Simulation summary

bare TiN(100) slab, reaction [C4H9S]* + TiI4 → I* + [C4H9S]TiI3* at a full inhibitor layer of butanethiol (bound by BuSH → C4H9S* + ½ H2; 5.6 per nm²), less one molecule per cell,, at a gas pressure of 10 Pa, in a 1.78 nm² simulation cell by transition-state theory on r2SCAN+rVV10 (remark: not checked against measurements; from a constrained structure, not a true saddle; the reference layer relaxed to a lower form; the top is only an upper limit; the top may be a constrained point on the way into the layer; the top of the way in, as none of the reaction's own was located; with estimated vibrations) → log10 A (s⁻¹), reaction from the adsorbed state, 400 °C 12.3, common logarithm of the forward reaction rate coefficient (per second, from the adsorbed state) at 400 °C -3.9
clean ruthenium (10-10) surface, reaction MoO2Cl2 → MoO2Cl* + Cl* at a full inhibitor layer of aniline (bound by aniline → C6H6N* + ½ H2; 3.3 per nm²), at a gas pressure of 10 Pa, in a 0.92 nm² simulation cell by transition-state theory on r2SCAN+rVV10 (remark: not checked against measurements; an unconfirmed saddle; r2SCAN+rVV10's magnetism here may be an artefact; the inhibitors move aside, over an unknown barrier; with estimated vibrations) → log10 A (s⁻¹), reaction from the adsorbed state, 400 °C 13.2, common logarithm of the forward reaction rate coefficient (per second, from the adsorbed state) at 400 °C 6.2
clean tungsten (110) surface, reaction [C4H9S]* + AlMe2(OiPr) → Me* + [C4H9S]AlMe(OiPr) (AlMe2(OiPr) = isopropoxodimethylaluminium) at a full inhibitor layer of butanethiol (bound by BuSH → C4H9S* + ½ H2; 6.1 per nm²), less one molecule per cell,, at a gas pressure of 10 Pa, in a 1.48 nm² simulation cell by transition-state theory on r2SCAN+rVV10 (remark: not checked against measurements; from a constrained structure, not a true saddle; the reference layer relaxed to a lower form; with estimated vibrations) → log10 A (s⁻¹), reaction from the adsorbed state, 250 °C 10.7, common logarithm of the forward reaction rate coefficient (per second, from the adsorbed state) at 250 °C 3.5
clean copper (111) surface, reaction [C3H2N2]H* + Ru(EtCp)2 → [C3H2N2]Ru(EtCp)* + EtCpH (Ru(EtCp)2 = bis(ethylcyclopentadienyl)ruthenium) at a full inhibitor layer of imidazole (bound by imidazole → C3H3N2* + ½ H2; 6.1 per nm²), less one molecule per cell,, at a gas pressure of 10 Pa, in a 1.48 nm² simulation cell by transition-state theory on r2SCAN+rVV10 (remark: not checked against measurements; a higher saddle may lie on the way; a spectator ligand has slipped on or left its metal; an unconfirmed saddle; with estimated vibrations) → log10 A (s⁻¹), reaction from the adsorbed state, 250 °C 13.9, common logarithm of the forward reaction rate coefficient (per second, from the adsorbed state) at 250 °C -20.6
amorphous HfO2 film surface with an areal OH density of 6.7/nm², reaction MoOCl4 → MoOCl4* (in which the surface's O-H bond parts), at a gas pressure of 10 Pa, in a 1.19 nm² simulation cell by transition-state theory on r2SCAN+rVV10 (remark: this method missed its lab check on sticking probabilities; a structure isn't fully relaxed; includes a rearrangement of the surface; its electronic state is in doubt; one patch of a glass that a learned potential made; other bonds change too; with estimated vibrations) → log10 A (s⁻¹), reaction from the adsorbed state, 250 °C 12.1, common logarithm of the forward reaction rate coefficient (per second, from the adsorbed state) at 250 °C -6.1